DFT results

WSTe in R3m, -1% biaxial strain in the (0001) plane by r2SCAN+D3(BJ) => lattice constant a 3.314 Å, c 19.95 Å, mass per unit volume 9.023 g/cm3, mean NN distance 2.515 Å, minimum first-shell distance around S 2.420 Å, longest S bond length in the first coordination shell 2.420 Å
AgO in I41/a by DFT (r2SCAN) => calculated minimum direct energy gap 0.472 eV
ScPtZn in Cmcm by DFT (r2SCAN) => λ_e-ph 0.291, electron mean free path at 300 K 9.875 nm
CsErTe2 in R-3m by DFT (LDA) (remark: not the ground state) => net spin moment 0.71 μB/atom